Computed values

With r2SCAN, we obtain for HfV₂SnS₈ (space group No. 10) (antiferromagnetic order between adjacent (001) planes) (remark: doubtful: it includes the strain energy of another functional's geometry) a ΔE with respect to the FM-initialized state of 2.67 meV per V atom.

Calculations on V₂Pt₂Se₅Te₃ (space group No. 156) (spin polarization neglected) with r2SCAN+D3(BJ) (remark: doubtful: it includes the strain energy of another functional's geometry) yield a ΔE with respect to the FM-initialized state of 414.3 meV per V atom.

Calculations on W₃VS₇Te (space group No. 156) (spin polarization neglected) with LDA (remark: doubtful: it includes the strain energy of another functional's geometry) yield a ΔE with respect to the FM-initialized state of 25.55 meV per V atom.

With mBEEF, we obtain for ZrV₂Se₄Te₂ (space group No. 156) (antiferromagnetic order between adjacent (10-10) planes) (remark: doubtful: it includes the strain energy of another functional's geometry) a ΔE with respect to the FM-initialized state of 46.73 meV per V atom.

Calculations on VF₄ (space group No. 14) (antiferromagnetic order between adjacent (001) planes) with r2SCAN (remark: doubtful: it includes the strain energy of another functional's geometry) yield a ΔE with respect to the FM-initialized state of -9.19 meV per V atom.

Calculations on HgVS₂ (space group No. 26) (antiferromagnetic order between adjacent (100) planes) with LDA (remark: doubtful: it includes the strain energy of another functional's geometry) yield a ΔE with respect to the FM-initialized state of -2.70 meV per V atom.

Calculations on VBr₃ (space group No. 12) (antiferromagnetic order between adjacent (001) planes) with r2SCAN (remark: doubtful: it includes the strain energy of another functional's geometry) yield a ΔE with respect to the FM-initialized state of 0.14 meV per V atom.

With r2SCAN, we obtain for PbVS₃ (space group No. 36) (antiferromagnetic order between adjacent (100) planes) (remark: doubtful: it includes the strain energy of another functional's geometry) a ΔE with respect to the FM-initialized state of 12.57 meV per V atom.

With optB88-vdW, we obtain for PbVO₃ (space group No. 11) (antiferromagnetic order between adjacent (010) planes) (remark: doubtful: it includes the strain energy of another functional's geometry) a ΔE with respect to the FM-initialized state of 17.92 meV per V atom.

With HSEsol, we obtain for stibivanite (Sb2VO5) (space group C2/c) (spins alternating (001) planes) (remark: doubtful: it includes the strain energy of another functional's geometry) a ΔE with respect to the FM-initialized state of -8.24 meV per V atom.

Calculations on InZnVF₆ (space group No. 149) (spin polarization neglected) with r2SCAN yield a ΔE with respect to the FM-initialized state of 1549 meV per V atom.

With optB88-vdW, we obtain for SrVF6 (space group R-3m) (spins alternating (10-10) planes) (remark: doubtful: it includes the strain energy of another functional's geometry) a ΔE with respect to the FM-initialized state of -0.85 meV per V atom.

Calculations on V₂Nb₂S₅Se₃ (space group No. 6) (antiferromagnetic order between adjacent (001) planes) with SOGGA11 (remark: doubtful: it includes the strain energy of another functional's geometry) yield a ΔE with respect to the FM-initialized state of -1.61 meV per V atom.

With WC, we obtain for Zr2VAl3 (space group R-3m) (no spin) (remark: doubtful: it includes the strain energy of another functional's geometry) a ΔE with respect to the FM-initialized state of 0.31 meV per V atom.

Calculations on VPt₂S₆ (space group No. 148) (antiferromagnetic order between adjacent (0001) planes) with LDA (remark: doubtful: it includes the strain energy of another functional's geometry) yield a ΔE with respect to the FM-initialized state of 20.21 meV per V atom.

Calculations on VNbTaO₆ (space group No. 102) (spin polarization neglected) with rSCAN (remark: doubtful: it includes the strain energy of another functional's geometry) yield a ΔE with respect to the FM-initialized state of 914.8 meV per V atom.

Calculations on V₃S₂Te₄ (space group No. 156) (antiferromagnetic order between adjacent (11-20) planes) with r2SCAN+rVV10 (remark: doubtful: it includes the strain energy of another functional's geometry) yield a ΔE with respect to the FM-initialized state of 85.83 meV per V atom.

With r2SCAN, we obtain for Ta₅VPt₂ (space group No. 115) (antiferromagnetic order between adjacent (100) planes) (remark: doubtful: it includes the strain energy of another functional's geometry) a ΔE with respect to the FM-initialized state of 41.36 meV per V atom.

Calculations on VPt₃Se₄Te₄ (space group No. 156) (antiferromagnetic order between adjacent (10-10) planes) with HSE06+D3(BJ) (remark: doubtful: it includes the strain energy of another functional's geometry) yield a ΔE with respect to the FM-initialized state of 14.77 meV per V atom.

Calculations on CdVF₆ (space group No. 225) (antiferromagnetic order between adjacent (001) planes) with r2SCAN (remark: doubtful: it includes the strain energy of another functional's geometry) yield a ΔE with respect to the FM-initialized state of -251.5 meV per V atom.

Calculations on HfVSe3Te (space group Pm) (no spin) with LDA (remark: doubtful: it includes the strain energy of another functional's geometry) yield a ΔE with respect to the FM-initialized state of -16.90 meV per V atom.

Calculations on VSeS (space group No. 6) (spin polarization neglected) with r2SCAN+D3(BJ) (remark: doubtful: it includes the strain energy of another functional's geometry) yield a ΔE with respect to the FM-initialized state of 94.97 meV per V atom.

With mBEEF, we obtain for VIn₃O₆ (space group No. 146) (antiferromagnetic order between adjacent (0001) planes) (remark: doubtful: it includes the strain energy of another functional's geometry) a ΔE with respect to the FM-initialized state of -10.01 meV per V atom.

With MS-PBEl, we obtain for CdI2-type VTe₂ (antiferromagnetic order between adjacent (10-10) planes) (remark: doubtful: it includes the strain energy of another functional's geometry) a ΔE with respect to the FM-initialized state of -44.72 meV per V atom.

With MS-B86bl, we obtain for VHfS₄ (space group No. 82) (spin polarization neglected) (remark: doubtful: it includes the strain energy of another functional's geometry) a ΔE with respect to the FM-initialized state of 438.3 meV per V atom.

With BEEF-vdW, we obtain for In₂VF₆ (space group No. 12) (antiferromagnetic order between adjacent (110) planes) (remark: doubtful: it includes the strain energy of another functional's geometry) a ΔE with respect to the FM-initialized state of -11.98 meV per V atom.

Calculations on ZrVSi₂O₇ (space group No. 5) (spin polarization neglected) with optB88-vdW (remark: doubtful: it includes the strain energy of another functional's geometry) yield a ΔE with respect to the FM-initialized state of 1164 meV per V atom.

With r2SCAN+D3(BJ), we obtain for HfVSe₄ (space group No. 11) (spin polarization neglected) (remark: doubtful: it includes the strain energy of another functional's geometry) a ΔE with respect to the FM-initialized state of 276.2 meV per V atom.

Calculations on V₂TaNbO₈ (space group No. 35) (antiferromagnetic order between adjacent (110) planes) with r2SCAN+rVV10 (remark: doubtful: it includes the strain energy of another functional's geometry) yield a ΔE with respect to the FM-initialized state of 265.8 meV per V atom.

With GAM, we obtain for V₃GaO₈ (space group No. 8) (spin polarization neglected) (remark: doubtful: it includes the strain energy of another functional's geometry) a ΔE with respect to the FM-initialized state of 131.4 meV per V atom.

Calculations on Sr₂VNbO₆ (space group No. 12) (antiferromagnetic order between adjacent (001) planes) with PBEsol (remark: doubtful) yield a ΔE with respect to the FM-initialized state of -61.38 meV per V atom.

With TM, we obtain for V2SnO6 (space group P-31m) (no spin) (remark: doubtful: it includes the strain energy of another functional's geometry) a ΔE with respect to the FM-initialized state of 128.1 meV per V atom.